Computed values

Compound  Space group  Case  Method  Remark  Result  observed
Li4HgN2 (lithium mercury nitride)  R-3m  -  PBEsol  -  Debye characteristic temperature from elastic data 423.1 K  -
zincblende AlP  F-43m  biaxial ε_∥ = +0.5%, (110) plane  r2SCAN  -  theoretical band gap 1.89 eV  unstrained AlP (cubic, F-43m): band gap = 2.42 eV
HgZn3S2Se2  Pm  ε_[100] = +3%, uniaxial  Stillinger-Weber (force field)  -  strain energy E_s 6.020 meV atom⁻¹; σ (uniaxial, tension positive) 2.887 GPa  -
MgZn2S3  I-4m2  -  GW (G₀W₀@r2SCAN)  -  theoretical smallest direct gap 3.974 eV  -
WMo2STe3Se2  Cm  biaxial ε_∥ = +3%, (001) plane  r2SCAN+rVV10  -  d_max from Mo to its first coordination shell 2.741 Å; out-of-plane strain normal to (001) -2.147 %  -
intermetallic RhCu2In  P4/mmm  -  HSEsol  -  theoretical band gap 0.00 eV  -
CsZnInBr2Cl4  C2  -  r2SCAN  -  highest Gamma-point phonon wavenumber of the calculated cell 271.1 cm⁻¹; mixing energy relative to CsZnInCl6 and CsZnInBr6 in the P312 structure -1.929 meV atom⁻¹  -
Cu2CdGeSTe3  Cm  -  HSE06  -  theoretical band gap 0.84 eV  -
Ga2S3  C2/m  -  r2SCAN+D3(BJ)  -  lowest q = 0 optical phonon frequency ν_opt (minus sign if imaginary) 37.77 cm⁻¹  -
V2B3 (vanadium boride)  Cmcm  biaxial ε_∥ = -2%, (001) plane  HSE06  -  DOS within ~0.2 eV of E_F 0.282 states/eV per atom; strain energy E_s 15.74 meV atom⁻¹; mean in-plane normal stress in the tension-positive convention -16.22 GPa  -
Sr2HfS4 (strontium hafnium sulfide)  I4/mmm  -  LDA  -  ΔH_f -1.98 eV atom⁻¹  -
CaTiPt2In  I-4m2  -  HSE06  without LO-TO splitting  highest Γ-point phonon frequency 230 cm⁻¹  -
ordered ZnS0.5Te0.5  P3m1  -  r2SCAN  without LO-TO splitting  highest Γ-point phonon frequency 327 cm⁻¹  -
intermetallic Au3Cu  Cmmm  -  r2SCAN  -  ΔH_f 0.01 eV atom⁻¹  Au3Cu (phase not stated): formation enthalpy = -16.1 kJ/mol (298 K)
Y3Ir2Cu  P4/mmm  -  PBEsol  -  ΔH_f -0.59 eV atom⁻¹  -
ScRuGe (scandium ruthenium germanide)  P-62m  -  SevenNet-0 (machine-learned potential)  -  V/N 16.4 Å^3/atom  -
C15b MgCu4Sn  -  -  PBEsol  -  V/N 14.1 Å^3/atom  -
Rb2LiTlCl6 (rubidium lithium thallium chloride)  Fm-3m  -  r2SCAN+D4  without LO-TO splitting  highest Γ-point phonon frequency 286 cm⁻¹  -
ordered Cs0.25Rb0.75Br2  Cm  -  DSH  -  theoretical smallest direct gap 3.594 eV  -
ScIr2NiB (scandium iridium nickel boride)  P4/mmm  -  LDA  doubtful: it includes the strain energy of another functional's geometry  ΔH_f -0.67 eV atom⁻¹  -
AgAsO2  P2_1/m  -  PBEsol  -  ⟨ε_∞⟩ 6.856; directionally averaged long-wavelength refractive index 2.619  -
CuCd2AlS4 (copper cadmium aluminum sulfide)  I-4  -  B3PW91  -  V/N 22.0 Å^3/atom  -
Cd4Hg2STe5  P3m1  +2% biaxial strain in the (0001) plane  M08-HX  -  theoretical band gap 2.56 eV  -
GeSi3C3Sn  Amm2  -  SCAN  doubtful: it includes the strain energy of another functional's geometry  ΔH_f 0.24 eV atom⁻¹  -